DFT results

| crystal | symmetry | system | method | remark | result |
|---|---|---|---|---|---|
| rhodium phosphide Rh₃P₂ | P4̄m2, tetragonal | - | r²SCAN | - | first (lowest) plasmon energy 21.33 eV; hyperbolic bandwidth 0.00 eV |
| In2VTe4 | P-3m1 | - | r2SCAN with spin–orbit coupling | - | orbital moment per V atom (M ∥ c) 0.018 μ_B |
| samarium vanadium oxide SmVO₃ | P2₁/c, monoclinic | - | HSE | 4f levels left out | calculated bandgap 2.79 eV |
| lanthanum iridium silicide La₂IrSi₃ | P6/mmm, hexagonal | 193Ir Mössbauer spectroscopy | r²SCAN | - | Ir Mössbauer ΔE_Q 6.75 mm/s; electric field gradient (EFG) V_zz at iridium nuclei 43.8 ×10²¹ V/m²; (V_xx − V_yy)/V_zz at the Ir site 0.00 |
| hexagonal GST225 | P3̄m1, trigonal | - | r2SCAN with spin–orbit coupling | The undoped crystal's own electrons and holes change the coefficient by 10 μV/K or more up to 10¹⁸ per cm³ at 300 K, up to 10¹⁹ at 600 K and up to 10²⁰ at 900 K, and the second set's often at heavier doping and lower temperature too. Those values hang on the gap, and on giving electrons and holes the same relaxation time. r2SCAN usually makes a gap too narrow. HSE06 gives these bands a gap of 0.25 eV | undoped Seebeck coefficient at 900 K in the density-of-states scattering model 26 μV/K |
| ErGa2 on ZnO(10-10) | - | - | r²SCAN | - | specific interfacial energy -1.35 J m-2 |
| PuNCl | R3̄m, rhombohedral | - | r2SCAN+rVV10 | - | mean atomic volume 19.7 A^3/atom |
| samarium cobalt scandium oxide Sm₂CoScO₆ | P2₁/c, monoclinic | O monovacancy, at (0.33, 0.03, 0.24) on a 4e lattice site | r2SCAN with HSE06 band edges | further charges may be stable | number of unpaired spins in charge state +2 2 |